r2SCAN gives CaNiGe (space group C2/m) a reflectance (λ = 450 nm) of 39 %, a reflectance (λ = 550 nm) of 45 %, a reflectance (λ = 633 nm) of 53 % and a reflectance (λ = 650 nm) of 55 %. r2SCAN gives monoclinic Sr5Si4 (space group C2/m) a reflectance (λ = 450 nm) of 43 %, a reflectance (λ = 550 nm) of 43 %, a reflectance (λ = 633 nm) of 39 % and a reflectance (λ = 650 nm) of 38 %. r2SCAN gives cubic NbVMo2 (space group Fm-3m) a reflectance (λ = 450 nm) of 59 %, a reflectance (λ = 550 nm) of 61 %, a reflectance (λ = 633 nm) of 59 % and a reflectance (λ = 650 nm) of 59 %. r2SCAN gives rhombohedral CaMg2Zn9 (space group R-3m) a reflectance (λ = 450 nm) of 74 %, a reflectance (λ = 550 nm) of 73 %, a reflectance (λ = 633 nm) of 69 % and a reflectance (λ = 650 nm) of 68 %. r2SCAN gives tetragonal Ni2RhPdSi2 (space group P4mm) a reflectance (λ = 450 nm) of 50 %, a reflectance (λ = 550 nm) of 51 %, a reflectance (λ = 633 nm) of 53 % and a reflectance (λ = 650 nm) of 53 %. r2SCAN gives cubic Y6In2O (space group Fm-3m) a reflectance (λ = 450 nm) of 43 %, a reflectance (λ = 550 nm) of 54 %, a reflectance (λ = 633 nm) of 53 % and a reflectance (λ = 650 nm) of 53 %. r2SCAN predicts that orthorhombic Cu5AgAl2 (space group Pbam) has a reflectance (λ = 450 nm) of 52 %, a reflectance (λ = 550 nm) of 43 %, a reflectance (λ = 633 nm) of 80 % and a reflectance (λ = 650 nm) of 86 %. r2SCAN predicts that tetragonal Sr2Ir3InSn4 (space group P-4m2) has a reflectance (λ = 450 nm) of 40 %, a reflectance (λ = 550 nm) of 55 %, a reflectance (λ = 633 nm) of 52 % and a reflectance (λ = 650 nm) of 51 %. r2SCAN predicts that hexagonal Ca2Mg3Cd (space group P6_3/mmc) has a reflectance (λ = 450 nm) of 69 %, a reflectance (λ = 550 nm) of 73 %, a reflectance (λ = 633 nm) of 80 % and a reflectance (λ = 650 nm) of 80 %. r2SCAN gives monoclinic Ca3ZnAl3 (space group C2/m) a reflectance (λ = 450 nm) of 53 %, a reflectance (λ = 550 nm) of 57 %, a reflectance (λ = 633 nm) of 62 % and a reflectance (λ = 650 nm) of 62 %. r2SCAN predicts that tetragonal BaSrAu2 (space group P4/mmm) has a reflectance (λ = 450 nm) of 16 %, a reflectance (λ = 550 nm) of 39 %, a reflectance (λ = 633 nm) of 49 % and a reflectance (λ = 650 nm) of 51 %. r2SCAN gives hexagonal YRhSb (space group P-62m) a reflectance (λ = 450 nm) of 45 %, a reflectance (λ = 550 nm) of 44 %, a reflectance (λ = 633 nm) of 43 % and a reflectance (λ = 650 nm) of 43 %. r2SCAN predicts that monoclinic Ti8ZnC4 (space group C2/m) has a reflectance (λ = 450 nm) of 40 %, a reflectance (λ = 550 nm) of 43 %, a reflectance (λ = 633 nm) of 45 % and a reflectance (λ = 650 nm) of 45 %. r2SCAN gives Li4RhPdTl2 (space group P-4m2) a reflectance (λ = 450 nm) of 54 %, a reflectance (λ = 550 nm) of 62 %, a reflectance (λ = 633 nm) of 67 % and a reflectance (λ = 650 nm) of 69 %. r2SCAN predicts that orthorhombic La3Ir2Pt2Si4 (space group Immm) has a reflectance (λ = 450 nm) of 39 %, a reflectance (λ = 550 nm) of 40 %, a reflectance (λ = 633 nm) of 47 % and a reflectance (λ = 650 nm) of 48 %. r2SCAN predicts that trigonal LiBaPt2Sn2 (space group P-3m1) has a reflectance (λ = 450 nm) of 42 %, a reflectance (λ = 550 nm) of 59 %, a reflectance (λ = 633 nm) of 59 % and a reflectance (λ = 650 nm) of 57 %. r2SCAN gives tetragonal BaMgNiGa2 (space group P4/mmm) a reflectance (λ = 450 nm) of 55 %, a reflectance (λ = 550 nm) of 58 %, a reflectance (λ = 633 nm) of 55 % and a reflectance (λ = 650 nm) of 54 %. r2SCAN predicts that trigonal Sc3AgZn8 (space group P3m1) has a reflectance (λ = 450 nm) of 51 %, a reflectance (λ = 550 nm) of 55 %, a reflectance (λ = 633 nm) of 64 % and a reflectance (λ = 650 nm) of 65 %. r2SCAN gives LaNi2Al9 (space group I41/amd) a reflectance (λ = 450 nm) of 62 %, a reflectance (λ = 550 nm) of 66 %, a reflectance (λ = 633 nm) of 64 % and a reflectance (λ = 650 nm) of 65 %. r2SCAN gives orthorhombic VCuZn (space group Cmme) a reflectance (λ = 450 nm) of 56 %, a reflectance (λ = 550 nm) of 62 %, a reflectance (λ = 633 nm) of 60 % and a reflectance (λ = 650 nm) of 59 %. r2SCAN predicts that Sr3Ni2Ga3 (space group C2/m) has a reflectance (λ = 450 nm) of 50 %, a reflectance (λ = 550 nm) of 56 %, a reflectance (λ = 633 nm) of 55 % and a reflectance (λ = 650 nm) of 57 %. r2SCAN gives tetragonal Ca2Pd3ZnAl4 (space group P-4m2) a reflectance (λ = 450 nm) of 65 %, a reflectance (λ = 550 nm) of 73 %, a reflectance (λ = 633 nm) of 74 % and a reflectance (λ = 650 nm) of 75 %. r2SCAN gives Sc4Cu2AgAl (space group R-3m) a reflectance (λ = 450 nm) of 44 %, a reflectance (λ = 550 nm) of 43 %, a reflectance (λ = 633 nm) of 47 % and a reflectance (λ = 650 nm) of 47 %. r2SCAN gives orthorhombic Mn2RhCu (space group Pmm2) a reflectance (λ = 450 nm) of 55 %, a reflectance (λ = 550 nm) of 57 %, a reflectance (λ = 633 nm) of 57 % and a reflectance (λ = 650 nm) of 58 %.